When trigonal Ag<sub>5</sub>MgSbO<sub>6</sub> (No. 163) is calculated with r2SCAN meta-GGA, the electron effective mass in the ab plane is 0.44 m₀ and the electron effective mass along the c axis is 0.29 m₀.

We ran r2SCAN meta-GGA on RbLi4NbO5 (P-1) and found that its conduction-band effective mass at 20° from the a axis is 2.4 m₀, its m<sub>e</sub>* at 31° from [01−1] is 7.8 m₀ and its m<sub>e</sub>* at 10° from [1−1−1] is 19 m₀.

When orthorhombic K<sub>2</sub>CuCl<sub>3</sub>F (No. 38) is calculated with r²SCAN+rVV10, the electron effective mass along b is 2.7 m₀ and the electron effective mass along the c axis is 12 m₀.

We ran r²SCAN+rVV10 on tetragonal Na<sub>2</sub>Ni(NH<sub>3</sub>)<sub>2</sub>(NH<sub>2</sub>)<sub>4</sub> (No. 87) and found that its electron effective mass in the ab plane is 0.53 m₀ and its electron effective mass along the c axis is 0.58 m₀.

We ran r²SCAN+U on Ti2V2O7 (P1) and found that its electron mass 11° off the ab-plane normal is 2.4 m₀, its m<sub>e</sub>* at 19° from [110] is 5.5 m₀ and its m<sub>e</sub>* at 20° from [1−10] is 11 m₀.

We ran r²SCAN+U on CeCr(BO3)2 (R-3) and found that its electron effective mass in the ab plane is 3.3 m₀ and its electron effective mass along the c axis is 4.6 m₀.

We ran r²SCAN+rVV10 on tetragonal Rb<sub>4</sub>AgCl<sub>6</sub> (No. 128) and found that its electron effective mass along the c axis is 1.1 m₀.

We ran r²SCAN+rVV10 on C10H8CdN2O2S2 (P21/c) and found that its m<sub>e</sub>* at 32° from [101] is 3.2 m₀, its m<sub>e</sub>* at 13° from [10−1] is 5.2 m₀ and its electron effective mass along b is 12 m₀.

When tetragonal BaZnH<sub>4</sub> (No. 141) is calculated with r2SCAN meta-GGA, the electron effective mass in the ab plane is 0.37 m₀ and the electron effective mass along the c axis is 0.77 m₀.

When monoclinic C<sub>5</sub>H<sub>6</sub>BrClN<sub>4</sub> (No. 15) is calculated with r²SCAN+rVV10, the electron mass 17° off the ab-plane normal is 7.5 m₀ and the electron effective mass along b is 42 m₀.

When trigonal LiPtIO<sub>6</sub> (No. 163) is calculated with r2SCAN meta-GGA, the electron effective mass in the ab plane is 1.8 m₀ and the electron effective mass along the c axis is 2.2 m₀.

We ran r²SCAN+U on tetragonal BiMnO<sub>4</sub> (No. 88) and found that its electron effective mass in the ab plane is 1.9 m₀ and its electron effective mass along the c axis is 7.8 m₀.

We ran r²SCAN+rVV10 on monoclinic C<sub>17</sub>H<sub>20</sub>Br<sub>2</sub>O (No. 4) and found that its electron effective mass along b is 30 m₀ and its m<sub>e</sub>* at 9° from [101] is 33 m₀.

We ran r²SCAN+rVV10 on orthorhombic CsLa<sub>2</sub>Ag<sub>3</sub>S<sub>5</sub> (No. 63) and found that its electron effective mass along b is 0.31 m₀, its electron m* (∥ a) is 0.35 m₀ and its electron effective mass along the c axis is 0.36 m₀.

When monoclinic Sr<sub>2</sub>CuRuO<sub>6</sub> (No. 8) is calculated with r2SCAN meta-GGA, the electron effective mass in a direction tilted 11 degrees from the c axis is 2.8 m₀, the electron effective mass along b is 3.2 m₀ and the m<sub>e</sub>* at 11° from the (100) plane normal is 7.6 m₀.

When C16H40Br6Mg4O5 (I-4) is calculated with r²SCAN+rVV10, the electron effective mass in the ab plane is 0.81 m₀ and the electron effective mass along the c axis is 1.2 m₀.

We ran r²SCAN+rVV10 on triclinic C<sub>16</sub>H<sub>20</sub>FeN<sub>14</sub>S<sub>2</sub> (No. 2) and found that its electron mass 20° off the ab-plane normal is 13 m₀ and its electron effective mass m* along a direction tilted 12° from the reciprocal axis b* is 24 m₀.

When rhombohedral Cs<sub>2</sub>Rb<sub>2</sub>CdP<sub>2</sub> (No. 166) is calculated with r²SCAN+rVV10, the electron effective mass in the ab plane is 0.31 m₀ and the electron effective mass along the c axis is 0.32 m₀.

When NiCoGaO4 (P4122) is calculated with r²SCAN+U, the electron effective mass in the ab plane is 0.91 m₀ and the electron effective mass along the c axis is 6.0 m₀.

When monoclinic Ag<sub>2</sub>NiGaF<sub>8</sub> (No. 10) is calculated with r²SCAN+U, the effective electron mass m*<sub>e</sub> (∥ [101]) is 4.4 m₀ and the electron effective mass along b is 5.1 m₀.

We ran r²SCAN+rVV10 on orthorhombic C<sub>3</sub>H<sub>10</sub>CdCl<sub>2</sub>O<sub>2</sub>S (No. 33) and found that its electron effective mass along the c axis is 0.62 m₀, its electron m* (∥ a) is 1.2 m₀ and its electron effective mass along b is 3.4 m₀.

We ran r2SCAN meta-GGA on rhombohedral ScIn<sub>2</sub>AlO<sub>6</sub> (No. 146) and found that its electron effective mass in the ab plane is 0.34 m₀ and its electron effective mass along the c axis is 0.39 m₀.

We ran r²SCAN+rVV10 on triclinic KCu<sub>2</sub>TcBr<sub>8</sub> (No. 2) and found that its electron effective mass m<sub>e</sub>* (2° off the b-axis) is 3.6 m₀, its electron mass 19° off the ab-plane normal is 10 m₀ and its m<sub>e</sub>* at 12° from the (100) plane normal is 29 m₀.

When K3PuO4 (Cmmm) is calculated with r2SCAN meta-GGA, the electron effective mass along b is 25 m₀.